First-principles data

Calculations on Hf-doped wurtzite Al0.75Sc0.25N with Hf on 6.25% of cation sites and charge-compensating vacancies on 2.08% of cation sites ((0001)-oriented film at -3% biaxial strain, single Al32Sc12Hf3N48 special quasirandom structure) with r²SCAN+rVV10 (remark: this method missed its lab check) yield an electromechanical coupling kt² of 10.1 %.
Calculations on Zn and Hf co-doped wurtzite GaN (4.17% and 4.17% of cation sites, respectively) (fully relaxed Ga44Zn2Hf2N48 supercell, one special quasi-random structure) with r2SCAN (remark: not checked against measurements) yield an electromechanical coupling kt² of 1.8 %.
Calculations on wurtzite-type Al0.67Sc0.33N with indium substituted on 4.17% of the cation sites (fully relaxed Al30Sc16In2N48 supercell, one special quasi-random structure) with PBEsol (remark: the same calculation in r2SCAN+rVV10 missed its lab check) yield an electromechanical coupling kt² of 23.0 %.
Calculations on Si-doped wurtzite AlN with Si on 6.25% of cation sites and charge-compensating vacancies on 2.08% of cation sites ((0001)-oriented film at +1% biaxial strain, single Al44Si3N48 special quasirandom structure) with r2SCAN (remark: the same calculation in r2SCAN+rVV10 missed its lab check) yield an electromechanical coupling kt² of 8.5 %.
Calculations on In and Gd co-doped wurtzite AlN (16.7% and 16.7% of cation sites, respectively) (fully relaxed Al32In8Gd8N48 supercell, one special quasi-random structure) with r2SCAN (remark: the same calculation in r2SCAN+rVV10 missed its lab check) yield an electromechanical coupling kt² of 6.8 %.
With r2SCAN, we obtain for Sc-doped wurtzite ZnO with Sc on 4.17% of cation sites and charge-compensating vacancies on 2.08% of cation sites (fully relaxed Zn45Sc2O48 supercell, one special quasi-random structure) (remark: not checked against measurements; functionals disagree widely) an electromechanical coupling kt² of 25.2 %.
With LDA, we obtain for wurtzite-type Al0.67Sc0.33N with boron substituted on 16.7% of the cation sites ((0001)-oriented film at -1% biaxial strain, single Al24Sc16B8N48 special quasirandom structure) (remark: the same calculation in r2SCAN+rVV10 missed its lab check) an electromechanical coupling kt² of 16.7 %.
Calculations on wurtzite-type GaN with yttrium substituted on 33.3% of the cation sites ((0001)-oriented film at -1% biaxial strain, single Ga32Y16N48 special quasirandom structure) with r2SCAN (remark: not checked against measurements) yield an electromechanical coupling kt² of 7.8 %.